DFT results

transition-state theory on rev-vdW-DF2//r2SCAN+rVV10 predicts that the reaction Ru(chd)(CO)3 → Ru(chd)(CO)2* + CO (Ru(chd)(CO)3 = tricarbonyl(1,3-cyclohexadiene)ruthenium) at a full inhibitor layer of (dimethylamino)trimethylsilane (bound by SiMe3(NMe2) + H* → SiC3H9* + C2H7N; 2.8 per nm²) on OH-terminated amorphous SiO2 (4.1 OH nm⁻²) (in-plane cell area 1.45 nm², pressure of the gas 10 Pa) (remark: not checked against measurements; a product has no bond to the surface, and might desorb; from a constrained structure, not a true saddle; one patch of a glass that a learned potential made; the slab has a lower form; with estimated vibrations) has a log₁₀ of the net reaction rate per surface site (s⁻¹) at 150 °C, side reactions ignored of -22.4, a log₁₀ of the net reaction rate per surface site (s⁻¹) at 250 °C, side reactions ignored of -18.2 and a log₁₀ of the net reaction rate per surface site (s⁻¹) at 350 °C, side reactions ignored of -15.3.
transition-state theory on r2SCAN+rVV10 predicts that the reaction Ru(EtCp)2 → C14H17Ru* + H* (by C-H scission; Ru(EtCp)2 = bis(ethylcyclopentadienyl)ruthenium) at a full inhibitor layer of ethanethiol (bound by EtSH → C2H5S* + ½ H2; 6.3 per nm²) on Ru (0001), bare (in-plane cell area 1.57 nm², pressure of the gas 10 Pa) (remark: not checked against measurements; a higher saddle may lie on the way; an unconfirmed saddle; assumes that the H is carried off; with estimated vibrations) has a log₁₀ of the net reaction rate per surface site (s⁻¹) at 150 °C, side reactions ignored of -24.8, a log₁₀ of the net reaction rate per surface site (s⁻¹) at 250 °C, side reactions ignored of -20.4 and a log₁₀ of the net reaction rate per surface site (s⁻¹) at 350 °C, side reactions ignored of -17.3.
transition-state theory on rev-vdW-DF2//r2SCAN+rVV10 predicts that the reaction [CHO2]* + MoCl5 → Cl* + [CHO2]MoCl4 at a full inhibitor layer of HCOOH (bound by HCOOH + NH2* → CHO2* + NH3; 4.3 per nm²) on amorphous Si3N4 with 4.3×10¹⁴ cm⁻² NH2 and 4.3×10¹⁴ cm⁻² NH (in-plane cell area 1.16 nm², pressure of the gas 10 Pa) (remark: not checked against measurements; its edge-sharing tetrahedra may be unusually reactive; one patch of a glass that a learned potential made; the slab has a lower form; with estimated vibrations) has a log₁₀ of the net reaction rate per surface site (s⁻¹) at 250 °C, side reactions ignored of -12.5, a log₁₀ of the net reaction rate per surface site (s⁻¹) at 400 °C, side reactions ignored of -9.9 and a log₁₀ of the net reaction rate per surface site (s⁻¹) at 550 °C, side reactions ignored of -8.2.
transition-state theory on r2SCAN+rVV10 predicts that the reaction HfCp(NMe2)3 → C11H22HfN3* + H* (by C-H scission; HfCp(NMe2)3 = (cyclopentadienyl)tris(dimethylamido)hafnium) at a full inhibitor layer of butanethiol (bound by BuSH → C4H9* + S* + ½ H2; 2.7 per nm²), less one molecule per cell, on W (110), bare (in-plane cell area 1.48 nm², pressure of the gas 10 Pa) (remark: not checked against measurements; an unconfirmed saddle; assumes that the H is carried off; with estimated vibrations) has a log₁₀ of the net reaction rate per surface site (s⁻¹) at 150 °C, side reactions ignored of 4.1, a log₁₀ of the net reaction rate per surface site (s⁻¹) at 250 °C, side reactions ignored of 2.8 and a log₁₀ of the net reaction rate per surface site (s⁻¹) at 350 °C, side reactions ignored of 1.2.
transition-state theory on rev-vdW-DF2//r2SCAN+rVV10 predicts that the reaction HfI4 → HfI4* (between the inhibitors) at a full inhibitor layer of (dimethylamino)trimethylsilane (bound by SiMe3(NMe2) + H* → SiC3H9* + C2H7N; 2.5 per nm²), less one molecule per cell, on OH-terminated amorphous HfO2 (6.7 OH nm⁻²) (in-plane cell area 1.19 nm², pressure of the gas 10 Pa) (remark: not checked against measurements; a higher saddle may lie on the way; a lower path may exist; from a constrained structure, not a true saddle; one patch of a glass that a learned potential made; the product can fall back, so it assumes a further step that takes 1 s; the top may be a constrained point on the way into the layer; with estimated vibrations) has a log₁₀ of the net reaction rate per surface site (s⁻¹) at 150 °C, side reactions ignored of 0.9, a log₁₀ of the net reaction rate per surface site (s⁻¹) at 250 °C, side reactions ignored of -0.4 and a log₁₀ of the net reaction rate per surface site (s⁻¹) at 350 °C, side reactions ignored of -2.7.